(101)-oriented alpha-cristobalite SiO₂ with a silanol number of 4.9 OH/nm2 (all single silanols), reaction O-Ta(NMe2)2(OH)2* + H2O → O-Ta(NMe2)(OH)3* + HNMe2 (co-reactant's ligand exchange; following O-H* + Ta(NMe2)5 → O-Ta(NMe2)4* + HNMe2 and then O-Ta(NMe2)4* + H2O → O-Ta(NMe2)3(OH)* + HNMe2 and then O-Ta(NMe2)3(OH)* + H2O → O-Ta(NMe2)2(OH)2* + HNMe2; the grafted Ta is bonded to one O and one OH of the surface), cell area 1.63 nm² | r2SCAN+rVV10 | TS bond length of the new Ta-O bond: 2.20 angstrom | TS bond length of the new H-O bond: 1.66 angstrom | TS bond length of the new H-N bond: 1.54 angstrom | transition-state O-H bond length, shorter of the two bonds broken: 1.00 angstrom | interatomic O-H distance at the TS for the longer of two bonds that break: 1.08 angstrom | TS bond length of the scissile Ta-N bond: 2.11 angstrom